H-Si(100) (2×1, singly terminated dimer atoms) relative to a-SiO₂ at a surface OH coverage of 4.1 nm⁻², initial uptake of HfCl4 after the inhibitor trimethoxy(propyl)silane (100 Pa; a layer with a one-molecule gap in each cell wherever it stays), precursor at 10 Pa; transition-state theory on ωB97M-V//r2SCAN+rVV10 (no better than guessing on published processes) (remark: r2SCAN+rVV10 missed its lab check on sticking probabilities; first steps on ideal surfaces, not a film's selectivity; one patch of a glass that a learned potential made; the limits are for a further step that takes 1 s or no time; the slab has a lower form; this approach missed its lab check on selectivity); lower bound for the base-10 logarithm of the ratio of uptake rates on H-passivated Si versus SiO₂ at 150 °C -20.3; lower bound for the base-10 logarithm of the ratio of uptake rates on H-passivated Si versus SiO₂ at 250 °C -17.3; lower bound for the base-10 logarithm of the ratio of uptake rates on H-passivated Si versus SiO₂ at 350 °C -15.1; upper bound on log10 of the ratio of the uptake rate on H-terminated Si to that on SiO₂ at 150 °C -13.4; upper bound on log10 of the ratio of the uptake rate on H-terminated Si to that on SiO₂ at 250 °C -11.7; upper bound on log10 of the ratio of the uptake rate on H-terminated Si to that on SiO₂ at 350 °C -10.5